Relaxed structures from a DFT study of the etch step (*N)2(*NH)SiF + HF(g) + HF(g) → (*N)2SiF2···*NH2 + HF(g) (HF adding across the Si-N back bond (to *NH), with a second HF as the proton's relay) on β-Si3N4(0001) with 6.0 OH and 6.0 NH per nm²

They can include metastable forms, forms that only their symmetry keeps from distorting, and reference structures, such as a clean host or a free molecule. Many lattices were held, and may come from another functional. Learned potentials proposed many of the starting structures, and made any amorphous part.

A slab (1 F, 35 H, 60 N, 8 O and 45 Si atoms), relaxed in r2SCAN+rVV10 with the first 60 atoms held:
149
Lattice="13.1581 0 0 -6.5791 11.3953 0 0 0 25" pbc="T T F"
H 10.907 0.976 6
H 6.859 1.361 6
H 1.971 1.461 6
H 4.328 4.775 6
H 0.28 5.159 6
H 8.55 5.26 6
H -2.251 8.573 6
H 6.859 8.958 6
H 1.971 9.058 6
H 4.546 1.866 6.36
H -0.657 2.727 6.36
H 9.269 3.005 6.359
H -2.033 5.664 6.36
H 5.922 6.525 6.36
H 2.689 6.803 6.359
H 4.546 9.463 6.36
H -0.657 10.323 6.36
H -3.89 10.602 6.359
N 8.772 0 7.197
Si 10.487 0.212 7.197
Si 7.731 1.379 7.197
Si 1.52 2.207 7.197
N -0.203 2.392 7.197
N 4.609 2.426 7.197
N 8.752 2.779 7.197
N 2.193 3.798 7.197
Si 3.908 4.011 7.197
Si 1.152 5.177 7.197
Si 8.099 6.006 7.197
N -1.97 6.225 7.197
N 6.376 6.191 7.197
N 2.173 6.577 7.197
N -4.386 7.597 7.197
Si -2.672 7.809 7.197
Si 7.731 8.975 7.197
Si 1.52 9.804 7.197
N -0.203 9.989 7.197
N 4.609 10.023 7.197
N -4.406 10.375 7.197
N 4.386 0 8.649
N 10.985 1.02 8.649
N 1.97 1.372 8.649
N 6.783 1.406 8.649
Si 5.059 1.591 8.649
Si -1.152 2.42 8.649
Si 9.251 3.586 8.649
N -2.193 3.799 8.649
N 4.406 4.818 8.649
N 0.203 5.205 8.649
N 8.549 5.171 8.649
Si -1.52 5.389 8.649
Si 5.427 6.218 8.649
Si 2.672 7.384 8.649
N 4.386 7.597 8.649
N -2.173 8.617 8.649
N 1.97 8.969 8.649
N 6.782 9.003 8.649
Si 5.059 9.188 8.649
Si -1.152 10.017 8.649
Si -3.908 11.183 8.649
Si 10.488 0.199 10.098
Si 7.739 1.389 10.095
Si 1.514 2.216 10.09
N -0.216 2.388 10.102
N 4.617 2.413 10.098
N 8.765 2.788 10.096
N 2.193 3.806 10.114
Si 3.914 4 10.096
Si 1.158 5.193 10.1
Si 8.084 6.008 10.097
N -1.965 6.204 10.1
N 6.358 6.195 10.098
N 2.185 6.591 10.099
N -4.384 7.595 10.116
Si -2.664 7.793 10.1
Si 7.74 8.984 10.097
Si 1.5 9.804 10.097
N -0.224 9.994 10.101
N 4.614 10.009 10.1
N -4.398 10.39 10.099
N 2.19 11.393 10.121
N 1.996 1.402 11.533
N 6.797 1.425 11.546
N 4.418 4.795 11.546
N 8.52 5.171 11.546
N -2.166 8.59 11.55
N 1.939 8.969 11.548
N 6.795 9 11.541
N 10.977 1.003 11.555
Si 5.075 1.586 11.558
Si -1.156 2.399 11.568
Si 9.247 3.605 11.556
N 0.218 5.224 11.551
Si -1.503 5.382 11.568
Si 5.415 6.207 11.561
Si 2.663 7.399 11.564
Si 5.082 9.182 11.561
Si -1.173 10 11.565
Si -3.917 11.2 11.564
N 4.386 0.001 11.662
N 10.967 3.791 11.662
N 4.382 7.598 11.663
N -0.136 2.365 12.936
N -4.446 10.341 12.935
Si 10.464 0.217 13.002
Si 7.729 1.356 13.006
Si 1.542 2.231 12.973
N 4.578 2.452 12.966
N 8.753 2.732 12.96
Si 3.894 4.028 13.013
Si 1.139 5.153 13.025
Si 8.114 6.016 13.012
N -2.02 6.246 12.963
N 6.408 6.214 12.97
N 2.176 6.527 12.967
Si -2.697 7.827 13.023
Si 7.729 8.96 13.012
Si 1.526 9.805 13.012
N -0.173 10.01 12.969
N 4.565 10.042 12.968
N 2.199 3.803 13.141
N 8.765 7.595 13.14
N 2.185 11.386 13.145
H 9.534 2.649 13.612
H -2.468 5.624 13.638
H 2.948 6.431 13.628
H 6.113 6.942 13.623
H 4.097 9.41 13.621
H -0.488 10.71 13.642
H 4.163 1.824 13.651
H -0.594 2.653 13.795
H -3.915 10.535 13.777
F 2.064 1.402 14.239
H 8.438 4.226 14.219
H 5.27 5.217 14.225
H 1.878 8.029 14.244
O 10.938 1.126 14.296
O 6.767 1.329 14.327
H 6.062 1.995 14.271
O 4.356 4.891 14.319
O 0.183 5.143 14.341
O 8.628 5.176 14.316
H -0.55 5.776 14.265
O -2.226 8.661 14.341
O 6.748 8.906 14.318
H -1.308 8.964 14.27
O 2.058 8.983 14.32
H 6.054 9.582 14.262
H 10.522 0.869 15.126
